[r2SCAN+SOC] (101) tetragonal Ag1 Al8 surface [I4/mmm], 10.9 Å thick: surface energy = 1.1 J/m²
[r2SCAN+rVV10] MgRuIn2 [Cmcm], (010) surface, 10.5 Å film (remark: doubtful: it includes the strain energy of another functional's geometry): surface energy = 0.9 J/m²
[r2SCAN+SOC] (100) tetragonal Ca1 La2 Pt2 surface [P4/mbm], 11.9 Å thick (remark: doubtful: it includes the strain energy of another functional's geometry): surface energy = 1.0 J/m²
[HSE06] (101) tetragonal Ag1 Cu5 Zn4 surface [P4/mmm], 5.7 Å thick (remark: doubtful: it includes the strain energy of another functional's geometry): surface energy = 1.3 J/m²
[r2SCAN] LuAlO3 [Pnma], (001) surface, 5.1 Å film: surface energy = 1.7 J/m²
[r2SCAN] (11-20) trigonal F6 Hg1 Li1 Rb1 surface [P312], 8.1 Å thick (remark: doubtful: it includes the strain energy of another functional's geometry): surface energy = 0.2 J/m²
[MACE-MPA-0 (machine-learned potential)] (010) monoclinic Cu1 Mn1 Sr1 Te3 surface [P21/m], 4.1 Å thick: surface energy = 0.2 J/m²
[r2SCAN+rVV10] (110) tetragonal Ni1 Rh4 surface [I4/m], 12.5 Å thick: surface energy = 3.1 J/m²
[LDA] fluorite-type PtAl2 [Fm-3m], (311) surface, 14.2 Å film (remark: doubtful: it includes the strain energy of another functional's geometry): surface energy = 1.9 J/m²
[HISS] (100) orthorhombic lanthanum yttriate surface [Pnma], 6.0 Å thick (remark: doubtful: it includes the strain energy of another functional's geometry): surface energy = 1.2 J/m²
[r2SCAN] (010) monoclinic Sb2 Sr1 surface [P21/m], 8.7 Å thick: surface energy = 0.5 J/m²
[LDA] (100) tetragonal ordered Ga0.2Al0.8N surface [I-4], 13.9 Å thick (remark: doubtful: it includes the strain energy of another functional's geometry): surface energy = 4.4 J/m²
[PBEsol] (001) tetragonal In8 Sn1 surface [I4/mmm], 5.0 Å thick: surface energy = 0.5 J/m²
[LDA] (101) tetragonal B2 Ba1 Co2 surface [I4/mmm], 13.7 Å thick (remark: doubtful: it includes the strain energy of another functional's geometry): surface energy = 1.9 J/m²
[r2SCAN+rVV10+SOC] (100) tetragonal Ag1 Sr8 surface [I4/mmm], 13.7 Å thick (remark: doubtful: it includes the strain energy of another functional's geometry): surface energy = 0.4 J/m²
[HSE06] (010) orthorhombic Nb1 W1 surface [Amm2], 9.6 Å thick (remark: doubtful: it includes the strain energy of another functional's geometry): surface energy = 3.5 J/m²